DFT results

We ran DFT-r2SCAN on Be2HgZnTeSe3 (space group Cm) (+0.8% biaxial strain in the (001) plane) and found that its mean electron mass is 0.15 m_e.
We ran vdW-DF-cx on Mn2Fe3Zn4 (space group P-3m1) (at 12 GPa) and found that its net moment is 1.30 μB/atom.